DFT results

r2SCAN+rVV10 predicts that the etch step (*N)SiF3 + HF(g) + HF(g) → *NH + HF(g) + SiF4(g) (HF breaking the last Si-N back bond, with a second HF as the proton's relay; once the site has reacted with 2 HF; the site also has a dative bond to *NH2) on NH2/NH-terminated a-Si3N4 (4.3 NH2 nm⁻², 4.3 NH nm⁻²) (Si site with initial bond lengths Si–F 1.61, 1.61 and 1.63 Å, Si–N 1.73 and 2.15 Å, cleavage of the 1.73 Å bond, 1.16 nm² surface cell) (remark: its edge-sharing tetrahedra may be unusually reactive; one patch of a glass that a learned potential made; one site of one small amorphous model; the surface is metastable, as it has a lower form) has a final-state length of the newly formed N–H bond of 1.02 Å.